DFT results

With r2SCAN, we obtain for Y6GeSi2Se3 [C2/m, No. 12] a shortest Y–Si distance of 2.86 Å, a shortest Y–Ge distance of 2.87 Å and a shortest Y–Se distance of 2.98 Å.

With r2SCAN, we obtain for LiRaB3S6 [Cc, No. 9] a shortest B–S distance of 1.78 Å, a shortest Li–S distance of 2.45 Å and a shortest Ra–S distance of 3.27 Å.

Calculations on Ba2GdZrO6 [C2/m, No. 12] with r2SCAN yield a shortest Zr–O distance of 2.10 Å, a shortest Gd–O distance of 2.25 Å and a shortest Ba–O distance of 2.71 Å.

With r2SCAN+rVV10, we obtain for Na2CeSbSe4 [P2/m, No. 10] a shortest Sb–Se distance of 2.89 Å, a shortest Ce–Se distance of 2.96 Å and a shortest Na–Se distance of 2.99 Å.

Calculations on Cs2CaCe2Se6 [C2/m, No. 12] with r2SCAN+rVV10 yield a shortest Ce–Se distance of 2.86 Å, a shortest Ca–Se distance of 2.97 Å and a shortest Cs–Se distance of 3.61 Å.

Calculations on V2IrC [P63/mmc] with r2SCAN yield a shortest V–C distance of 2.00 Å and a shortest V–Ir distance of 2.68 Å.

With r2SCAN+rVV10, we obtain for TbBrCl2 [C2/m, No. 12] a shortest Tb–Cl distance of 2.65 Å and a shortest Tb–Br distance of 2.80 Å.

With r2SCAN, we obtain for SrAg4Sn2 [P42/mnm] a shortest Ag–Sn distance of 2.83 Å and a shortest Sr–Sn distance of 3.37 Å.

With r2SCAN, we obtain for CaIr4Ge2 [P4_2/mnm, No. 136] a shortest Ir–Ge distance of 2.50 Å and a shortest Ca–Ge distance of 2.99 Å.

With r2SCAN, we obtain for EuMoH5 [P2_1/m, No. 11] a shortest Mo–H distance of 1.77 Å and a shortest Eu–H distance of 2.42 Å.

Calculations on NbS2I2 [P-1, No. 2] with r2SCAN+rVV10 yield a shortest S–S bond length of 2.02 Å, a shortest Nb–S distance of 2.48 Å and a shortest Nb–I distance of 2.96 Å.

With r2SCAN, we obtain for Mg5AuIn2 [Pbam, No. 55] a shortest Mg–Au distance of 2.80 Å and a shortest Mg–In distance of 2.98 Å.

With r2SCAN, we obtain for Sr2MgZn [P4/mmm, No. 123] a shortest Sr–Mg distance of 3.50 Å and a shortest Sr–Zn distance of 3.50 Å.

Calculations on K2NiCl2F2 [C2/m, No. 12] with r2SCAN+U yield a shortest Ni–F distance of 1.92 Å, a shortest K–F distance of 2.52 Å and a shortest Ni–Cl distance of 2.53 Å.

With r2SCAN, we obtain for Rb4NaH5 [R-3m] a shortest Na–H distance of 2.68 Å and a shortest Rb–H distance of 2.94 Å.

Calculations on MgIn4 [I4/m, No. 87] with r2SCAN yield a shortest In–In bond length of 3.20 Å and a shortest Mg–In distance of 3.25 Å.

Calculations on Sc2Mg2CuAu2Zn [P-4m2] with r2SCAN yield a shortest Mg–Au distance of 2.82 Å, a shortest Mg–Cu distance of 2.82 Å, a shortest Sc–Au distance of 2.82 Å, a shortest Sc–Cu distance of 2.82 Å and a shortest Mg–Zn distance of 2.85 Å.

Calculations on FeV(PO4)2(OH)2 [P-1, No. 2] with r2SCAN+U yield a shortest H–O distance of 0.99 Å, a shortest P–O distance of 1.51 Å, a shortest V–O distance of 1.80 Å and a shortest Fe–O distance of 1.97 Å.

With r2SCAN, we obtain for Fe5Ni2Pt [I4/mmm, No. 139] a shortest Fe–Ni distance of 2.50 Å and a shortest Fe–Pt distance of 2.54 Å.

With r2SCAN, we obtain for NdFeSi [P4/nmm, No. 129] a shortest Fe–Si distance of 2.42 Å and a shortest Nd–Fe distance of 3.03 Å.

Calculations on LaY3Mg2 [P4/mmm, No. 123] with r2SCAN yield a shortest Y–Mg distance of 3.29 Å and a shortest La–Y distance of 3.68 Å.

With r2SCAN+rVV10, we obtain for Ta2VSe6 [C2/m, No. 12] a shortest Ta–Se distance of 2.44 Å and a shortest V–Se distance of 2.57 Å.

With r2SCAN, we obtain for YRhPt2 [P4/mmm, No. 123] a shortest Pt–Pt bond length of 2.85 Å and a shortest Y–Rh distance of 2.85 Å.

With r2SCAN, we obtain for SrCoZnGa2 [P4/mmm] a shortest Co–Ga distance of 2.29 Å, a shortest Co–Zn distance of 2.35 Å and a shortest Sr–Zn distance of 3.24 Å.

Calculations on CaCr(CO3)2 [P-1, No. 2] with r2SCAN+U yield a shortest C–O distance of 1.27 Å, a shortest Cr–O distance of 2.05 Å and a shortest Ca–O distance of 2.35 Å.

Calculations on Ba2PtNpO6 [C2/m, No. 12] with r2SCAN+U yield a shortest Np–O distance of 1.96 Å, a shortest Pt–O distance of 2.01 Å and a shortest Ba–O distance of 2.65 Å.

Calculations on Tb5CoSb2 [Pnma, No. 62] with r2SCAN+rVV10 yield a shortest Tb–Co distance of 2.69 Å and a shortest Tb–Sb distance of 3.10 Å.

Calculations on Y2PdPt3Al4 [P-4m2, No. 115] with r2SCAN yield a shortest Pt–Al distance of 2.44 Å, a shortest Pd–Al distance of 2.49 Å and a shortest Y–Pt distance of 3.19 Å.

Calculations on Ni5RhTe12 [C2/m, No. 12] with r2SCAN+rVV10 yield a shortest Ni–Te distance of 2.55 Å and a shortest Rh–Te distance of 2.64 Å.

Calculations on ZrSe2I2 [C2/m, No. 12] with r2SCAN+rVV10 yield a shortest Se–Se bond length of 2.33 Å, a shortest Zr–Se distance of 2.74 Å and a shortest Zr–I distance of 2.95 Å.

With r2SCAN, we obtain for NbP2O7 [P2_1, No. 4] a shortest P–O distance of 1.50 Å and a shortest Nb–O distance of 2.00 Å.

With r2SCAN, we obtain for Ra3PaO6 [R-3] a shortest Pa–O distance of 2.16 Å and a shortest Ra–O distance of 2.71 Å.